First-principles data

Compound	System	Theory	Remark	Bond dissociation energy at 0 K [eV]
gas-phase dissociation Mo(NtBu)2(NMe2)2 → Mo(NtBu)2(NMe2) + NMe2	-	ωB97M-V//ωB97X-D3(BJ)	not checked against measurements	3.10
gas-phase dissociation SnH(OMe)3 → Sn(OMe)3 + H	-	r2SCAN-D4//ωB97X-D3(BJ)	not checked against measurements	2.74
gas-phase dissociation NsBu2 → CH3CH2CH(CH3)N + CH3CHCH2CH3	parent molecule: di-sec-butylaminyl radical	B2GP-PLYP-D3(BJ)//ωB97X-D3(BJ)	not checked against measurements	3.09
the gas-phase dissociation GeHI2 → GeI2 + H	-	r2SCAN-D4//ωB97X-D3(BJ)	not checked against measurements	1.58
gas-phase dissociation CH2(SiMe3)2 → (CH3)3SiCH2Si(CH2)(CH3)2 + H	parent molecule: bis(trimethylsilyl)methane	ωB97M-V//ωB97X-D3(BJ)	not checked against measurements	4.30
gas-phase dissociation ZrCpMe2 → ZrMe2 + Cp	-	r2SCAN-D4//ωB97X-D3(BJ)	not checked against measurements; a ground state's spin is unsure	4.30
the gas-phase dissociation FeOCl2 → FeCl2 + O	-	PBE0-D3(BJ)//ωB97X-D3(BJ)	not checked against measurements	2.12
gas-phase dissociation Ta(NtBu)Br → Ta(NtBu) + Br	-	PBE0-D3(BJ)//ωB97X-D3(BJ)	not checked against measurements; includes a large, rough spin-orbit shift; a ground state's spin is unsure	3.99
gas-phase dissociation Se(SMe)2 → Se(SMe) + SMe	-	CCSD(T)//ωB97X-D3(BJ)	not checked against measurements	2.11
the gas-phase dissociation Ta(SH)4 → Ta(SH)3 + SH	-	PBE0-D3(BJ)//ωB97X-D3(BJ)	not checked against measurements; a ground state's spin is unsure	3.85
reaction Al(OAc)2(g) → Al(OAc)(g) + OAc(g)	-	CCSD(T)//ωB97X-D3(BJ)	not checked against measurements	3.92
gas-phase dissociation Mo(allyl)(CO) → Mo(CO) + allyl	-	B2GP-PLYP-D3(BJ)//ωB97X-D3(BJ)	not checked against measurements; a ground state's spin is unsure; spin-contaminated	3.36